Task: estimate the SOGGA result for Al1 Ca1 Mg1 Zn2 (I-4m2, no. 119) (-0.75% (001) biaxial strain) (remark: without LO-TO splitting).
Answer: highest zone-center phonon frequency 287 cm⁻¹

Task: estimate the PET-OMat-S (machine-learned potential) result for Al1 B1 Ga2 N4 (P-42m, no. 111) (remark: without LO-TO splitting).
Answer: highest zone-center phonon frequency 736 cm⁻¹